DFT results

compound & symmetry & theory & result \\
\hline
triclinic Na2Ni3O5 & No. 2 & r²SCAN+U & shear modulus 80 GPa; Young's modulus 199 GPa \\
Cd2OS & I-42d & the study of doping limits (r²SCAN, against HSE06's band edges) & n-type doping limit below the conduction-band bottom -1.93 eV; p-type doping limit above the valence-band top 0.63 eV \\
pyrochlore Ca2O7Ta2 & - & DFT (r2SCAN) & depth of the self-trapped electron's level 0.86 eV; electron self-trapping energy 0.23 eV; self-trapping energy of an electron on a metal or metalloid 0.23 eV \\
Na2CdSnS4 & I-4 & r²SCAN+rVV10 & shear modulus 7 GPa; Young's modulus 20 GPa \\